otherwise unpassivated Si(001)-(2×1), reaction CH3* + H* → CH4(g) (recombinative desorption) at the two atoms of one dimer (Ge-CH3 and Ge-H), 2.36 nm² supercell | r2SCAN+rVV10 (remark: other bonds change too; the surface rearranged as it relaxed) | zero-point correction to the activation barrier -0.09 eV | zero-point correction to the reaction energy (to the separated products) 0.01 eV
α-cristobalite SiO2(101) at a single-silanol coverage of 4.9 groups/nm², etch step (*O)3Si(CH3) + HF(g) → (*O)3SiF + CH4(g) (HF replacing CH3), cell area 1.63 nm² | r2SCAN+rVV10 | zero-point correction to the activation barrier (from the adsorbed state) -0.09 eV | zero-point correction to the transition-state energy (relative to the separated reactants) 0.00 eV | zero-point correction to the adsorption energy before reaction 0.09 eV | zero-point correction to the reaction energy (from the separated reactants to the separated products) 0.05 eV